[GGA-PBE] chalcopyrite-type LiN2P, -1.5% biaxial strain parallel to (001): lowest zone-center optical phonon frequency (negative if imaginary) = 335.4 cm⁻¹
[LDA] orthorhombic indium(I) bromide (space group Cmcm), uniaxial strain ε = -2% along [100]: lowest zone-center optical phonon frequency (negative if imaginary) = 24.64 cm⁻¹
[SevenNet-0 (machine-learned potential)] InSc3O6 (space group R3): lowest zone-center optical phonon frequency (negative if imaginary) = 151.4 cm⁻¹
[PET-MAD-S 1.6 (machine-learned potential)] monoclinic ordered Hf0.6Zr0.4N (space group C2/m): lowest zone-center optical phonon frequency (negative if imaginary) = 103.8 cm⁻¹
[GGA-PBE] TiW (space group Cmmm), +1% biaxial strain in the (010) plane: lowest zone-center optical phonon frequency (negative if imaginary) = 143.6 cm⁻¹
[GGA-PBE] YAlN2 (space group C2/m): lowest zone-center optical phonon frequency (negative if imaginary) = 150.6 cm⁻¹, average electronic part of the relative permittivity = 5.931, static refractive index n(0) averaged over directions = 2.435
[SevenNet-l3i5+D3(BJ) (machine-learned potential)] rhombohedral zinc metasilicate (space group R3m): lowest zone-center optical phonon frequency (negative if imaginary) = 56.41 cm⁻¹
[MACE-MPA-0 (machine-learned potential)] Cu2CoAg (space group Pmmm): lowest zone-center optical phonon frequency (negative if imaginary) = 104.9 cm⁻¹
[PBE+D3(BJ)] HfZrSe4 (space group P-3m1), +2.25% biaxial strain in the (0001) plane: lowest zone-center optical phonon frequency (negative if imaginary) = 25.72 cm⁻¹
[SevenNet-0 (machine-learned potential)] tetragonal HfSe4Si (space group P-4m2): lowest zone-center optical phonon frequency (negative if imaginary) = 40.00 cm⁻¹
[LDA] Sn3N4 (space group I-43d): lowest zone-center optical phonon frequency (negative if imaginary) = 89.24 cm⁻¹
[GGA-PBE] gallium selenide, ultrathin sheet, biaxial in-plane strain ε = +0.8%: lowest zone-center optical phonon frequency (negative if imaginary) = 57.40 cm⁻¹